Relaxed structures from a DFT study of Be on Si's site in SiC (P63mc); 4H polytype

They can include metastable forms, forms that only their symmetry keeps from distorting, and reference structures, such as a clean host or a free molecule. Many lattices were held, and may come from another functional. Learned potentials proposed many of the starting structures, and made any amorphous part.

A supercell with the defect (1 Be, 80 C and 79 Si atoms, net moment 2 μB), relaxed in r2SCAN:
160
Lattice="-6.1558 10.6622 0 7.6948 -2.6655 -10.0772 -12.3116 -5.3311 0" pbc="T T T"
Si -1.537 -2.66 -10.063
Si -0.01 -0.009 -10.067
C -6.157 -5.33 -8.189
C -3.076 -5.326 -8.189
C -7.697 -2.667 -8.188
C -4.619 -2.667 -8.19
C -1.538 -2.674 -8.208
C 1.542 -2.667 -8.19
C 4.618 -2.665 -8.188
C -9.234 -0.002 -8.188
C -6.157 0 -8.188
C -3.146 0.042 -8.224
C 0.032 0.019 -8.211
C 3.078 0 -8.189
C -10.771 2.668 -8.189
C -7.694 2.665 -8.188
C -4.618 2.667 -8.189
C -1.537 2.671 -8.189
C 1.537 2.664 -8.188
C -6.156 5.331 -8.19
C -3.076 5.333 -8.188
C 0.001 5.334 -8.189
Si -4.618 -6.214 -7.556
Si -6.157 -3.555 -7.556
Si -3.066 -3.528 -7.555
Si -0.012 -3.529 -7.556
Si -7.698 -0.892 -7.554
Si 1.517 -0.893 -7.552
Si 4.614 -0.891 -7.555
Si -9.235 1.779 -7.556
Si -6.154 1.777 -7.554
Si 3.072 1.774 -7.555
Si -7.696 4.449 -7.556
Si -1.539 4.446 -7.556
Si 1.533 4.442 -7.554
Si -4.613 4.451 -7.552
Si -3.079 7.11 -7.556
Si -0.001 7.111 -7.557
Si -4.608 -0.9 -7.545
Si -3.06 1.777 -7.543
Si -0.02 1.76 -7.549
Be -1.485 -0.962 -7.447
C -7.696 -6.219 -5.662
C -9.236 -3.554 -5.662
C -6.156 -3.553 -5.663
C -3.079 -3.55 -5.664
C -10.774 -0.888 -5.662
C -7.695 -0.889 -5.662
C -4.617 -0.889 -5.66
C -1.541 -0.881 -5.666
C 1.536 -0.888 -5.661
C -12.312 1.779 -5.663
C -9.234 1.778 -5.664
C -6.156 1.778 -5.662
C -3.077 1.782 -5.658
C -0.004 1.779 -5.66
C -10.773 4.445 -5.663
C -7.696 4.444 -5.663
C -4.618 4.445 -5.661
C -1.54 4.445 -5.662
C -6.158 7.113 -5.664
C -3.079 7.109 -5.662
Si -1.539 -2.641 -5.051
Si -6.155 -5.33 -5.039
Si -7.695 -2.666 -5.038
Si -4.613 -2.665 -5.037
Si -9.233 0 -5.039
Si -6.152 0 -5.038
Si -3.055 -0.01 -5.049
Si -0.021 -0.01 -5.047
Si 3.073 -0.001 -5.039
Si -10.771 2.667 -5.04
Si -7.694 2.667 -5.039
Si -4.616 2.665 -5.037
Si -1.538 2.666 -5.034
Si 1.536 2.663 -5.038
Si -9.232 5.337 -5.04
Si -6.158 5.337 -5.04
Si -3.078 5.333 -5.037
Si 0 5.332 -5.038
Si -4.62 7.998 -5.038
Si -1.54 7.997 -5.039
C -10.773 -2.666 -3.151
C -7.694 -2.667 -3.151
C -12.312 0 -3.15
C -9.234 -0.001 -3.153
C -6.156 0 -3.151
C -13.851 2.664 -3.15
C -10.772 2.665 -3.152
C -7.695 2.665 -3.153
C -12.311 5.331 -3.151
C -9.233 5.332 -3.152
C -6.157 5.332 -3.151
C -7.694 7.996 -3.15
C -9.234 -5.332 -3.149
C -4.616 -2.666 -3.149
C -3.081 0.003 -3.15
C 0.003 0.003 -3.148
C -4.617 2.666 -3.15
C -1.539 2.666 -3.147
C -3.079 5.331 -3.148
C -4.617 7.996 -3.149
Si -10.774 -4.443 -2.519
Si -7.694 -4.444 -2.52
Si -12.311 -1.778 -2.518
Si -9.233 -1.778 -2.521
Si -6.154 -1.778 -2.52
Si -3.074 -1.775 -2.521
Si -13.851 0.887 -2.519
Si -10.771 0.886 -2.52
Si -7.694 0.887 -2.52
Si -4.615 0.887 -2.52
Si -1.539 0.885 -2.52
Si -15.389 3.553 -2.519
Si -12.31 3.553 -2.524
Si -9.231 3.555 -2.522
Si -6.156 3.554 -2.522
Si -3.078 3.553 -2.518
Si -10.771 6.22 -2.52
Si -7.695 6.222 -2.521
Si -4.618 6.219 -2.519
Si -6.157 8.887 -2.521
C -10.77 -4.441 -0.622
C -12.31 -1.777 -0.623
C -9.231 -1.778 -0.632
C -6.154 -1.777 -0.625
C -13.851 0.887 -0.624
C -10.771 0.886 -0.63
C -7.693 0.887 -0.63
C -4.617 0.888 -0.624
C -1.538 0.889 -0.623
C -15.388 3.553 -0.623
C -12.313 3.555 -0.63
C -9.231 3.554 -0.63
C -6.155 3.554 -0.629
C -3.078 3.553 -0.623
C -13.848 6.219 -0.624
C -10.771 6.219 -0.624
C -7.695 6.219 -0.624
C -4.618 6.218 -0.623
C -9.233 8.885 -0.624
C -6.154 8.886 -0.623
Si -10.769 -2.661 0
Si -7.695 -2.662 -0.002
Si -12.309 0.001 0
Si -6.158 0.001 -0.001
Si -3.078 0 -0.001
Si 0.001 0.002 -0.001
Si -13.848 2.664 0.001
Si -10.76 2.657 -0.004
Si -4.622 2.664 0
Si -1.539 2.665 0
Si -15.388 5.332 0
Si -12.308 5.33 -0.001
Si -9.234 5.329 -0.001
Si -6.161 5.327 0.001
Si -3.081 5.33 0.001
Si -10.772 7.997 -0.001
Si -7.695 7.997 -0.001
Si -4.619 7.996 0

A supercell with the defect (1 Be, 48 C and 47 Si atoms, net moment 2 μB), relaxed in r2SCAN:
96
Lattice="9.2337 5.3311 0 -9.2337 5.3311 0 0 5.3311 10.0772" pbc="T T T"
Si -1.536 2.673 0.016
Si 1.537 2.668 0
Si -0.007 5.325 0.017
C -3.183 5.392 1.843
C -1.535 2.656 1.874
C 1.544 2.662 1.889
C -6.155 5.326 1.891
C 0.016 5.335 1.874
C 3.08 5.329 1.889
C 6.159 5.337 1.889
C -4.614 7.998 1.89
C -1.537 8.001 1.889
C 1.535 7.989 1.89
C 4.615 7.992 1.889
C 0.002 10.661 1.889
Si -0.013 1.798 2.52
Si -4.619 4.424 2.539
Si 1.516 4.444 2.521
Si 4.616 4.453 2.526
Si -6.157 7.109 2.526
Si -3.064 7.12 2.538
Si -0.02 7.083 2.527
Si 3.073 7.103 2.523
Si 6.169 7.137 2.525
Si -1.538 9.781 2.522
Si 1.53 9.771 2.527
Be -1.409 4.361 2.637
C -1.543 4.446 4.411
C 1.538 4.441 4.413
C -6.154 7.107 4.416
C -3.075 7.11 4.419
C -0.002 7.107 4.416
C 3.078 7.106 4.415
C 6.156 7.11 4.415
C -4.616 9.774 4.416
C -1.538 9.774 4.414
C 1.539 9.773 4.416
C 4.617 9.77 4.419
C 0 12.44 4.413
Si -3.055 5.318 5.027
Si -0.019 5.319 5.029
Si 3.074 5.328 5.038
Si -7.697 7.998 5.038
Si -4.614 7.995 5.042
Si -1.536 7.996 5.042
Si 1.538 7.992 5.04
Si 4.62 7.995 5.041
Si 7.696 8.019 5.027
Si -3.074 10.665 5.039
Si 0 10.666 5.039
Si 3.081 10.661 5.041
C 0.003 5.332 6.927
C -4.618 7.997 6.927
C -1.538 7.997 6.926
C 1.539 7.996 6.926
C 4.617 7.997 6.927
C -6.157 10.661 6.926
C -3.077 10.662 6.925
C 0 10.662 6.925
C 3.077 10.662 6.927
C 6.152 10.665 6.925
C -1.539 13.326 6.926
C 1.538 13.328 6.926
Si -1.539 6.218 7.554
Si 1.537 6.219 7.556
Si -6.158 8.885 7.556
Si -3.077 8.884 7.556
Si 0 8.886 7.558
Si 3.078 8.885 7.557
Si 6.158 8.889 7.554
Si -4.618 11.551 7.551
Si -1.537 11.553 7.555
Si 1.538 11.551 7.556
Si 4.618 11.55 7.556
Si -0.002 14.219 7.555
C -1.539 6.222 9.446
C -3.078 8.884 9.449
C 0.002 8.885 9.449
C -4.621 11.555 9.446
C -1.536 11.552 9.449
C 1.538 11.551 9.447
C 1.54 6.221 9.454
C -6.158 8.886 9.453
C 3.078 8.887 9.453
C 6.156 8.888 9.453
C 4.615 11.554 9.453
C -0.001 14.218 9.453
Si -0.003 5.335 10.074
Si -4.617 7.999 10.076
Si 4.619 7.999 10.075
Si -6.156 10.662 10.076
Si -3.068 10.657 10.062
Si 3.074 10.665 10.076
Si 6.158 10.669 10.075
Si -1.54 13.328 10.075
Si 1.534 13.325 10.076

A supercell with the defect (1 Be, 48 C and 47 Si atoms, net moment 2 μB), relaxed in HSE06:
96
Lattice="9.2337 5.3311 0 -9.2337 5.3311 0 0 5.3311 10.0772" pbc="T T T"
Si -1.538 2.67 0.009
C -3.176 5.386 1.847
C -1.533 2.672 1.871
C 1.546 2.659 1.89
C -6.157 5.325 1.891
C 3.081 5.329 1.889
C 6.159 5.34 1.889
C 0.061 5.359 1.86
C -4.613 7.994 1.891
C -1.539 8.003 1.89
C 1.535 7.988 1.891
C 4.613 7.991 1.889
C 0 10.664 1.889
Si -0.011 1.797 2.518
Si -4.624 4.421 2.538
Si 1.533 4.428 2.531
Si 4.621 4.448 2.527
Si -6.154 7.105 2.526
Si -3.061 7.12 2.541
Si -0.023 7.102 2.538
Si 3.074 7.102 2.524
Si 6.168 7.135 2.521
Si -1.538 9.783 2.521
Si 1.53 9.773 2.527
Be -1.483 4.312 2.655
C 1.54 4.44 4.418
C -1.539 4.456 4.415
C -6.154 7.107 4.417
C -3.076 7.112 4.422
C -0.001 7.11 4.421
C 3.078 7.107 4.416
C 6.157 7.112 4.413
C -4.616 9.775 4.416
C -1.538 9.775 4.414
C 1.539 9.774 4.417
C 4.617 9.771 4.42
C 0 12.442 4.412
Si -3.06 5.324 5.029
Si -0.015 5.324 5.032
Si 3.076 5.33 5.04
Si -7.697 7.997 5.039
Si -4.616 7.997 5.041
Si -1.538 7.999 5.044
Si 1.539 7.996 5.04
Si 4.62 7.996 5.04
Si 7.696 8.017 5.024
Si -3.075 10.667 5.036
Si -0.001 10.667 5.036
Si 3.08 10.662 5.041
C 0.004 5.334 6.928
C -4.619 7.997 6.928
C -1.539 7.997 6.927
C 1.54 7.997 6.927
C 4.617 7.997 6.928
C -6.156 10.662 6.927
C -3.078 10.663 6.925
C 0 10.662 6.924
C 3.078 10.662 6.928
C 6.152 10.665 6.926
C -1.539 13.329 6.924
C 1.538 13.328 6.927
Si -1.54 6.219 7.554
Si 1.537 6.221 7.557
Si -6.158 8.886 7.557
Si -3.078 8.885 7.554
Si 0 8.885 7.555
Si 3.078 8.886 7.557
Si 6.157 8.889 7.554
Si -4.618 11.551 7.551
Si -1.539 11.554 7.551
Si 1.537 11.551 7.553
Si 4.617 11.551 7.556
Si -0.002 14.22 7.555
C -1.539 6.222 9.447
C -3.079 8.883 9.447
C 0.002 8.883 9.447
C -4.62 11.553 9.448
C -1.538 11.551 9.447
C 1.539 11.551 9.449
C 1.54 6.221 9.455
C -6.159 8.885 9.454
C 3.079 8.886 9.454
C 6.156 8.887 9.453
C 4.615 11.553 9.453
C -0.002 14.218 9.453
Si -0.002 5.334 10.074
Si -4.618 7.998 10.074
Si 1.54 7.997 10.075
Si 4.621 7.997 10.075
Si -6.156 10.661 10.075
Si -3.069 10.653 10.058
Si -0.008 10.652 10.072
Si 3.077 10.662 10.074
Si 6.158 10.667 10.073
Si -1.539 13.328 10.074
Si 1.534 13.325 10.075

A supercell with the defect (1 Be, 48 C and 47 Si atoms, net moment 2 μB), relaxed in PBEsol:
96
Lattice="9.2337 5.3311 0 -9.2337 5.3311 0 0 5.3311 10.0772" pbc="T T T"
Si -0.002 0.008 0.001
Si -1.546 2.686 0.019
Si 1.535 2.669 0.002
Si -6.153 5.334 0
Si -3.079 5.332 0.023
Si -0.021 5.327 0.021
Si 3.07 5.329 0.001
Si 1.534 7.997 0
C -1.54 2.639 1.883
C 1.542 2.662 1.893
C -6.15 5.325 1.89
C -3.066 5.321 1.881
C 0.023 5.344 1.886
C 3.077 5.328 1.891
C 6.154 5.33 1.888
C -4.609 7.991 1.889
C -1.539 7.998 1.887
C 1.537 7.996 1.891
C 4.614 7.994 1.888
C 0 10.663 1.892
Si -0.012 1.801 2.53
Si -4.587 4.447 2.515
Si 1.511 4.439 2.531
Si 4.614 4.439 2.526
Si -6.154 7.107 2.523
Si -3.065 7.079 2.515
Si -0.016 7.092 2.528
Si 3.074 7.105 2.524
Si 6.162 7.13 2.527
Si -1.539 9.777 2.523
Si 1.539 9.777 2.527
Be -1.596 4.474 2.565
C -1.521 4.435 4.414
C 1.545 4.439 4.42
C -6.153 7.106 4.415
C -3.073 7.106 4.41
C 0.003 7.108 4.418
C 3.081 7.106 4.415
C 6.159 7.107 4.416
C -4.614 9.771 4.415
C -1.537 9.772 4.414
C 1.542 9.772 4.416
C 4.622 9.772 4.411
C 0.006 12.435 4.419
Si -3.055 5.32 5.01
Si -0.013 5.32 5.027
Si 3.079 5.33 5.041
Si -7.693 7.996 5.042
Si -4.611 7.992 5.037
Si -1.538 7.994 5.037
Si 1.54 7.995 5.041
Si 4.621 7.999 5.037
Si 7.701 8.016 5.026
Si -3.075 10.664 5.039
Si 0.001 10.662 5.041
Si 3.084 10.661 5.037
C 0.005 5.334 6.929
C -4.616 7.996 6.925
C -1.539 7.998 6.927
C 1.54 7.997 6.929
C 4.618 7.997 6.925
C -6.154 10.662 6.927
C -3.078 10.662 6.925
C 0 10.66 6.928
C 3.078 10.661 6.927
C 6.159 10.661 6.919
C -1.537 13.323 6.926
C 1.539 13.326 6.929
Si -1.539 6.221 7.552
Si 1.54 6.22 7.558
Si -6.157 8.886 7.557
Si -3.08 8.888 7.558
Si -0.001 8.886 7.56
Si 3.078 8.885 7.558
Si 6.159 8.886 7.551
Si -4.617 11.552 7.556
Si -1.541 11.552 7.559
Si 1.535 11.551 7.558
Si 4.616 11.551 7.551
Si -0.003 14.219 7.555
C -3.083 8.889 9.45
C 6.155 8.889 9.45
C -4.618 11.553 9.445
C 4.613 11.551 9.45
C -1.541 6.226 9.451
C 1.539 6.223 9.455
C -6.159 8.886 9.452
C -0.003 8.887 9.454
C 3.076 8.886 9.454
C -1.544 11.553 9.45
C 1.534 11.551 9.453
C -0.002 14.222 9.452
Si -4.618 7.998 10.075
Si 4.618 7.996 10.075
Si 6.155 10.667 10.075
Si -1.539 13.329 10.074

A supercell with the defect (1 Be, 48 C and 47 Si atoms, net moment 2 μB), relaxed in RPBE:
96
Lattice="9.2337 5.3311 0 -9.2337 5.3311 0 0 5.3311 10.0772" pbc="T T T"
Si -0.001 0.008 0.001
Si -1.546 2.687 0.017
Si 1.535 2.668 0.002
Si -6.153 5.334 -0.001
Si -3.079 5.332 0.023
Si -0.021 5.326 0.019
Si 3.071 5.329 0.001
Si 1.534 7.997 0
C -1.54 2.638 1.883
C 1.542 2.662 1.893
C -6.15 5.325 1.89
C -3.063 5.32 1.881
C 0.025 5.345 1.885
C 3.076 5.329 1.891
C 6.154 5.331 1.888
C -4.609 7.991 1.889
C -1.539 7.998 1.887
C 1.537 7.996 1.891
C 4.613 7.994 1.888
C 0 10.663 1.892
Si -0.011 1.801 2.531
Si -4.587 4.447 2.515
Si 1.513 4.438 2.532
Si 4.614 4.439 2.526
Si -6.153 7.106 2.523
Si -3.065 7.079 2.515
Si -0.017 7.094 2.53
Si 3.074 7.105 2.524
Si 6.16 7.13 2.528
Si -1.539 9.778 2.523
Si 1.539 9.777 2.527
Be -1.604 4.476 2.568
C -1.52 4.435 4.411
C 1.545 4.439 4.42
C -6.153 7.106 4.415
C -3.073 7.106 4.41
C 0.003 7.108 4.419
C 3.081 7.106 4.415
C 6.159 7.107 4.416
C -4.614 9.771 4.415
C -1.537 9.772 4.414
C 1.542 9.772 4.416
C 4.622 9.772 4.41
C 0.006 12.435 4.419
Si -3.055 5.32 5.009
Si -0.013 5.32 5.027
Si 3.079 5.33 5.041
Si -7.693 7.995 5.042
Si -4.611 7.992 5.037
Si -1.538 7.995 5.037
Si 1.54 7.995 5.041
Si 4.621 7.999 5.037
Si 7.701 8.015 5.025
Si -3.075 10.664 5.039
Si 0.001 10.662 5.04
Si 3.084 10.661 5.037
C 0.005 5.334 6.929
C -4.616 7.996 6.925
C -1.539 7.998 6.927
C 1.54 7.997 6.929
C 4.618 7.997 6.925
C -6.154 10.662 6.927
C -3.078 10.662 6.925
C 0 10.66 6.928
C 3.078 10.661 6.927
C 6.16 10.661 6.919
C -1.537 13.324 6.926
C 1.539 13.326 6.929
Si -1.539 6.222 7.552
Si 1.54 6.22 7.558
Si -6.157 8.886 7.557
Si -3.08 8.888 7.558
Si -0.001 8.886 7.56
Si 3.078 8.885 7.558
Si 6.159 8.886 7.551
Si -4.617 11.552 7.556
Si -1.541 11.552 7.558
Si 1.535 11.551 7.558
Si 4.617 11.55 7.551
Si -0.003 14.219 7.555
C -3.083 8.889 9.45
C 6.155 8.889 9.45
C -4.618 11.553 9.445
C 4.613 11.551 9.45
C -1.541 6.226 9.452
C 1.539 6.223 9.455
C -6.159 8.886 9.452
C -0.003 8.887 9.453
C 3.076 8.886 9.454
C -1.544 11.553 9.45
C 1.534 11.551 9.454
C -0.002 14.221 9.452
Si -4.618 7.998 10.074
Si 4.618 7.995 10.075
Si 6.155 10.667 10.074
Si -1.539 13.329 10.074
